Calculated properties

crystal  space group  method  electronic density of states near the Fermi level (within about 0.4 eV) [states/eV per atom]
LaNiGe2  Cmcm  DFT (r2SCAN)  0.416
alpha′-Ag3In  -  DFT (LDA)  0.307